DFT results

Q: What does RPBE//rev-vdW-DF2 give for the reaction Rh(acac)(CO)2* → Rh(acac)(CO)* + CO* on Si-terminated MnP-type RhSi(011) (axes b < a < c) (acac: acetylacetonate) (remark: a lower path, on which other bonds change too, may exist)?
A: The activation energy (Ea) relative to the adsorbed reactant state is 0.91 eV and the apparent activation barrier, referenced to the gas-phase reactant is 0.00 eV.

Q: What does RPBE//rev-vdW-DF2 give for the loss of one F atom from adsorbed AlH3F to the Al/Ir-terminated IrAl(110) surface, leaving AlH3* and F*?
A: The activation energy (Ea) relative to the adsorbed reactant state is 1.36 eV.

Q: What does RPBE//rev-vdW-DF2 give for the loss of one F atom from adsorbed SiH3F to the Mo(110) surface, leaving SiH3* and F* (remark: it probably has a faster way to split)?
A: The activation energy (Ea) relative to the adsorbed reactant state is 1.49 eV and the apparent activation barrier, referenced to the gas-phase reactant is -0.37 eV.

Task: estimate the rev-vdW-DF2 result for the elementary step MoH2* → MoH* + H* on Si-terminated MoSi2(10-11) (hexagonal phase) (remark: this method missed its lab check; the surface itself rearranges; an adsorbed atom has sunk below the surface; the barrier may be far too high, as the path may not begin at the reactant's lowest pose).
Answer: activation energy (Ea) relative to the adsorbed reactant state 0.40 eV

Task: estimate the optB88-vdW//rev-vdW-DF2 result for splitting of chemisorbed or physisorbed AlH(CH3)2Cl into AlH(CH3)Cl* + CH3* on aluminum-terminated θ-CuAl2(001) (remark: the same calculation in rev-vdW-DF2 missed its lab check; an adsorbate has partly split).
Answer: activation energy (Ea) relative to the adsorbed reactant state 0.48 eV

Q: What does RPBE//rev-vdW-DF2 give for the reaction Ti(N(CH3)2)2(HCl)(NH)* → Ti(N(CH3)2)2(NH)* + HCl* on N/Ti-terminated TiN(100) (remark: only an estimate, as no saddle converged; a reactant or product has no intact minimum; further bonds break past the saddle; the top lies below the separated reactants or products)?
A: The activation energy (Ea) relative to the adsorbed reactant state is -0.12 eV.

Task: estimate the rev-vdW-DF2 result for *CH2C(CH)NCH → *CHC(CH)NCH + *H on CoSi2(111) (Si-terminated) (remark: this method missed its lab check).
Answer: activation energy (Ea) relative to the adsorbed reactant state 0.92 eV

Task: estimate the RPBE//rev-vdW-DF2 result for the reaction BBB* → B2* + B* on Al-terminated γ-TiAl(110) (remark: the saddle has no imaginary mode on a rigid slab; the surface itself rearranges).
Answer: activation energy (Ea) relative to the adsorbed reactant state 1.31 eV

Task: estimate the optB88-vdW//rev-vdW-DF2 result for the loss of one H atom from adsorbed CH3 to the Cu(111) surface, leaving CH2* and H* (remark: the same calculation in rev-vdW-DF2 missed its lab check).
Answer: activation energy (Ea) relative to the adsorbed reactant state 1.44 eV

Q: What does rev-vdW-DF2 give for the fragmentation of surface-bound CH3C into surface-bound CH3 and a carbon adatom on the nickel-terminated (100) face of delta-Ni2Si (axes chosen so that b < a < c) (remark: this method missed its lab check)?
A: The activation energy (Ea) relative to the adsorbed reactant state is 1.29 eV.

Q: What does RPBE//rev-vdW-DF2 give for the loss of one H atom from adsorbed WH2 to the W(110) surface, leaving WH* and H*?
A: The activation energy (Ea) relative to the adsorbed reactant state is 0.59 eV.

Q: What does rev-vdW-DF2 give for the dissociation step Mo(OH)Cl2(ad) → MoCl2(ad) + OH(ad) on β-Mo2N(001) with mixed Mo/N termination (remark: this method missed its lab check)?
A: The activation energy (Ea) relative to the adsorbed reactant state is 0.61 eV.

Q: What does optB88-vdW//rev-vdW-DF2 give for the loss of one O atom from adsorbed OSiO to the Ru(10-15) surface, leaving SiO* and O* (remark: the same calculation in rev-vdW-DF2 missed its lab check)?
A: The activation energy (Ea) relative to the adsorbed reactant state is 1.13 eV.

Task: estimate the r2SCAN+rVV10//rev-vdW-DF2 result for the loss of one H atom from adsorbed CHCHCHCHCCHO to the Ir(211) surface, leaving CCHCHCHCCHO* and H* (remark: the same calculation in rev-vdW-DF2 missed its lab check).
Answer: activation energy (Ea) relative to the adsorbed reactant state 1.03 eV

Q: What does r2SCAN+rVV10//rev-vdW-DF2 give for the elementary step SiH3SiH* + * → SiH3* + SiH* on Si-terminated TaSi2(10-12) (remark: the same calculation in rev-vdW-DF2 missed its lab check)?
A: The activation energy (Ea) relative to the adsorbed reactant state is 0.77 eV.

Q: What does rev-vdW-DF2 give for O-O bond scission in adsorbed O2 to give 2 O* on Rh(111) precovered by 4.0 Cl nm⁻² (slab cell with a surface area of 1.01 nm²) (remark: this method missed its lab check on clean surfaces' barriers)?
A: The activation energy (Ea) relative to the adsorbed reactant state is 0.19 eV, the ETS − E(separately adsorbed products) is 2.39 eV and the ΔETS relative to the clean surface (gas-phase reference for both) is 0.25 eV.